substrate-free ZrO₂ film 6 cation layers thick, cut parallel to the (101) plane of the tetragonal P42/nmc crystal, indexed on a 3.6 × 3.6 × 5.2 Å cell, 1×2 cell, bare, 2 La for Zr and 1 O vacancy per 91 Å² cell, dopants in the middle layers by PBEsol on r2SCAN+rVV10 geometries (remark: not checked against measurements; the doped film is only metastable) → La doping energy ΔE with uptake of La₂O₃ (hexagonal) and release of ZrO₂ (monoclinic) 0.189 eV per La, doping-induced change in vacuum-level offset (absolute value) 0.10 eV
self-supporting (101)-cut sheet of tetragonal anatase (I41/amd) TiO₂ made up of 6 layers of cations, 2×1 surface cell, unpassivated surfaces, 1 La_Ti and 1 F_O co-doping per 39 Å² supercell, dopants in the first (outermost) cation layer by one-shot HSE06 on r2SCAN+rVV10 orbitals and geometries (remark: not checked against measurements) → solution energy (taking up hexagonal La2O3 and HF and giving off rutile TiO2 and H2O) -0.758 eV per La
a free-standing (111) film of 6 cation layers cut from monoclinic (P21/c) HfO2, bare, doped with 1 La for Hf and 1 interstitial H per 49 Å² cell, dopants in the middle layers by LDA on r2SCAN+rVV10 geometries (remark: not checked against measurements) → dopant solution energy (H₂O and hexagonal La₂O₃ consumed, monoclinic HfO₂ formed) 0.619 eV per La, doping-induced change in vacuum-level offset (absolute value) 0.04 eV